Computed values

| crystal | case | functional | remark | log₁₀ of the net reaction rate per surface site (s⁻¹) at 250 °C, side reactions ignored | log₁₀ of the net reaction rate per surface site (s⁻¹) at 400 °C, side reactions ignored | log₁₀ of the net reaction rate per surface site (s⁻¹) at 550 °C, side reactions ignored |
|---|---|---|---|---|---|---|
| amorphous MoO3 with an OH density of 4.1 nm⁻², as a model of native Mo oxide | reaction O-H* + MoO2Cl2 → O-MoO2Cl* + HCl at a full inhibitor layer of ethanol (bound by EtOH + OH* → C2H5O* + H2O; 3.4 per nm²), less one molecule per cell,, 1.46 nm² surface unit cell, gas-phase pressure of 10 Pa | transition-state theory on HSE06-D3(BJ)//r²SCAN+rVV10 | not checked against measurements; a structure isn't fully relaxed; from a constrained structure, not a true saddle; one patch of a glass that a learned potential made; with estimated vibrations | -2.0 | -1.8 | -1.6 |